Simulation summary

According to HSE06 on r²SCAN geometries, a Zn atom (neighbours O at 1.98, 2.00, 2.02 and 2.02 Å; nearest metal Zn at 2.78 Å; 5.06 Å from the defect) at an O vacancy (charge +1; the missing O was bonded to 1 In, 1 Ga and 1 Zn; nearest metals In at 1.8 Å, Zn at 2.0 Å, Ga at 2.8 Å, In at 3.6 Å and Zn at 4.0 Å) in amorphous InGaZnO4 of low density (4.75 g/cm³) (remark: a learned potential made the glass; this form is never the stable one in HSE06) has a s-projected atomic spin population (PAW sphere) of 0.001 electrons, a p spin population ρ_p inside the atom's PAW sphere of 0.002 electrons and a spin-up minus spin-down d occupation in the atom's PAW sphere of 0.003 electrons.